Q: What does MACE-MPA-0 (machine-learned potential) give for tetragonal Sc$_{2}$Hf$_{2}$Pd$_{9}$Pt$_{3}$ (I4/mmm, #139)?
A: The bulk modulus is 185 GPa.